DFT results

With HSE, we obtain for the O–Ti complex (O_N–Ti_Al) in aluminium nitride (charge-state-specific ground-state geometry) (remark: not checked against measurements) a relaxation volume (charge -1, Fermi level at the valence band top) of 7.4 Å³, a relaxation volume (charge -1, Fermi level at the conduction band bottom) of 0.4 Å³, a slope of the formation energy with tensile biaxial strain in the (001) plane (charge -1, Fermi level at the valence band top) of -308 meV/%, a slope of the formation energy with tensile strain under uniaxial stress along [100] (charge -1, Fermi level at the valence band top, minimum over orientations) of -112 meV/% and a slope of the formation energy with tensile strain under uniaxial stress along [100] (charge -1, Fermi level at the valence band top, maximum over orientations) of -105 meV/%. Calculations on interstitial Pt (Pt_i) in theta-aluminum(III) oxide (most stable configuration on the diffusion path) with r²SCAN (remark: not checked against measurements) yield a relaxation volume (charge 0) of 19.6 Å³.